When a neutral O vacancy (next to 2 Mg and 2 Zr) in Mg2ZrO4 (C2/m) (42-atom cell, from the pure elements) is calculated with PBEsol, the defect formation enthalpy ΔH_f is 6.33 eV.